Computed values

With MS1, we obtain for CsPSSe2 (space group Immm, no. 71) (-0.8% uniaxial strain along [100]) an atomic volume of 36.5 Å³ per atom.
Calculations on CaO2 (space group C2/c, no. 15) (-4.5% biaxial strain in the (001) plane) with LDA yield an atomic volume of 11.0 Å³ per atom.
With r²SCAN+rVV10, we obtain for ZnInAlSe4 (space group I-4, no. 82) an atomic volume of 25.5 Å³ per atom.
With SevenNet-0 (machine-learned potential), we obtain for PdNiGeSi (space group Pmc21) (remark: doubtful: it relaxed to a cell whose proportions differ from the given one's by over 8%) an atomic volume of 14.3 Å³ per atom.
Calculations on Cd3HgTl4Cl4 (space group I-42m, no. 121) (-1.2% biaxial strain in the (001) plane) with PBEsol yield an atomic volume of 27.5 Å³ per atom.
With BLYP, we obtain for Ni6BSn2 (space group Fm-3m, no. 225) an atomic volume of 13.2 Å³ per atom.
With HSE06, we obtain for ZrPd2Au (space group I4/mmm, no. 139) (at 5 GPa) an atomic volume of 16.2 Å³ per atom.
With rVV10, we obtain for W3NbC2N2 (space group Pmm2, no. 25) an atomic volume of 10.9 Å³ per atom.
With PBEsol, we obtain for La3Ti3Al2C2 (space group Fmmm, no. 69) an atomic volume of 20.2 Å³ per atom.
With PBEsol, we obtain for MgRh5 (space group R32, no. 155) (-1.2% biaxial strain in the (0001) plane) an atomic volume of 13.6 Å³ per atom.
Calculations on Y3Rh2Ag (space group P4/mmm) with HSE06 yield an atomic volume of 21.3 Å³ per atom.
With r2SCAN, we obtain for CsRbBr2 (space group P-3m1) (2 + 2 superlattice) an atomic volume of 44.9 Å³ per atom.